Calculated properties

Within r2SCAN, a trigonal LaAl2C2(10-11) slab (space group No. 164) (11.0-Å-thick slab) is found to have a calculated VBM–CBM gap of 0.00 eV.
tetragonal InGa2Te4 (space group No. 121) was studied in rev-vdW-DF2, where its calculated VBM–CBM gap equals 0.00 eV.